At the phonons alone in PBEsol, at 300 K level, TaPt (P4/mmm) shows a 300 K mean free path of conduction electrons of 9.4 nm.
According to phonons alone in PBEsol, at 300 K, Al1 Cu1 Ga1 Rh1 (Cmme) has a 300 K mean free path of conduction electrons of 49.3 nm.
According to phonons alone in r²SCAN, at 300 K, K1 P2 Rh2 (I4/mmm) has a 300 K mean free path of conduction electrons of 12.7 nm.
At the phonons alone in PBEsol, at 300 K level, Pa1 Pt4 Th1 (I4mm) shows a 300 K mean free path of conduction electrons of 31.7 nm.
At the phonons alone in PBEsol, at 300 K level, Ba1 Cd2 Ge1 Si1 (I4mm) shows a 300 K mean free path of conduction electrons of 10.3 nm.
According to phonons alone in PBEsol, at 300 K, H1 Li2 (P-3m1) has a 300 K mean free path of conduction electrons of 13.0 nm.
At the phonons alone in PBEsol, at 300 K level, LaSiH (Cmcm) shows a 300 K mean free path of conduction electrons of 16.3 nm.
According to phonons alone in PBEsol, at 300 K, La2 Lu1 Th1 (P-3m1) has a 300 K mean free path of conduction electrons of 2.1 nm.
According to phonons alone in PBEsol, at 300 K, As1 Sc1 Te1 (P4/nmm) has a 300 K mean free path of conduction electrons of 6.3 nm.
According to phonons alone in PBEsol, at 300 K, PtAu (R-3m) has a 300 K mean free path of conduction electrons of 12.9 nm.
At the phonons alone in PBEsol, at 300 K level, Ti2TlC MAX phase shows a 300 K mean free path of conduction electrons of 19.8 nm.
At the phonons alone in PBEsol, at 300 K level, LiPt2In4 (P4/mmm) shows a 300 K mean free path of conduction electrons of 14.7 nm.
At the phonons alone in PBEsol, at 300 K level, Ca1 Mg2 Pd1 (Cmcm) shows a 300 K mean free path of conduction electrons of 13.7 nm.
According to phonons alone in PBEsol, at 300 K, Zn1 Zr7 (P-6m2) has a 300 K mean free path of conduction electrons of 1.8 nm.
According to phonons alone in PBEsol, at 300 K, C1 Hf1 N1 Ta1 (P4/mmm) has a 300 K mean free path of conduction electrons of 5.0 nm.
At the phonons alone in PBEsol, at 300 K level, shandite-type Ni3In2S2 shows a 300 K mean free path of conduction electrons of 6.9 nm.
According to phonons alone in PBEsol, at 300 K, Ag1 As2 Cd4 Rb1 (R-3m) has a 300 K mean free path of conduction electrons of 33.4 nm.
At the phonons alone in r²SCAN, at 300 K level, Ac1 Si1 Tc1 (P4/nmm) shows a 300 K mean free path of conduction electrons of 3.3 nm.
At the phonons alone in PBEsol, at 300 K level, NaHfZrTe3 (R3m) shows a 300 K mean free path of conduction electrons of 4.2 nm.
At the phonons alone in PBEsol, at 300 K level, P6 Rh5 Ru1 Sr3 (C2) shows a 300 K mean free path of conduction electrons of 1.9 nm.
At the phonons alone in PBEsol, at 300 K level, B4 Sc1 V1 (Immm) shows a 300 K mean free path of conduction electrons of 27.3 nm.
At the phonons alone in PBEsol, at 300 K level, Y1 Zn2 (Imma) shows a 300 K mean free path of conduction electrons of 4.7 nm.
At the phonons alone in PBEsol, at 300 K level, CrB-type NbB (Cmcm) shows a 300 K mean free path of conduction electrons of 17.1 nm.
At the phonons alone in PBEsol, at 300 K level, In5 Rh1 Th1 (P4/mmm) shows a 300 K mean free path of conduction electrons of 8.7 nm.